Calculated properties

r2SCAN+rVV10 predicts that the reaction [C5H14NSi]* + HfCp2Cl2 → Cl* + [C5H14NSi]Hf(C5H5)2Cl* (HfCp2Cl2 = dichlorobis(cyclopentadienyl)hafnium) at a full inhibitor layer of (dimethylamino)trimethylsilane (bound by SiMe3(NMe2) → SiC5H14N* + ½ H2; 1.9 per nm²) on bare ruthenium(0001) (lateral cell area: 1.57 nm²) (remark: an unconfirmed saddle) has a reacting Hf-N distance at the transition state of 2.53 Å, a reacting Hf-Cl distance at the transition state of 3.04 Å and a reacting Cl-Ru distance at the transition state of 3.62 Å.
r²SCAN gives polar o-Hf0.5Zr0.5O2 with 6.25% of the cations replaced by Y and 1.56% of the O sites left vacant as compensation ((111) film, +2% epitaxial strain, one Hf15Zr15Y2O63 SQS supercell) (remark: not checked against measurements) a mean static permittivity (at fixed strain) of 27.3, a static permittivity normal to the film (at fixed strain) of 25.7, a mean optical permittivity of 4.78, a static permittivity along the long axis a (at fixed strain) of 21.6, a static permittivity along b (at fixed strain) of 28.7 and a static permittivity along the polar axis c (at fixed strain) of 31.7.